ordered Cd₀.₅Hg₀.₅Se₀.₇₅Te₀.₂₅ (space group P1, No. 1), bismuth replacing mercury (BiHg) (next to 2 Se and 2 Te), 1 in 8; AM05 (remark: doubtful: it includes the strain energy of another functional's geometry); substitution energy: 1.0 eV
orthorhombic CuGeO₃, tin replacing copper (SnCu), 1 in 6; hybrid DFT (HSE06) (remark: not the ground state; doubtful: it includes the strain energy of another functional's geometry); substitution energy: 2.0 eV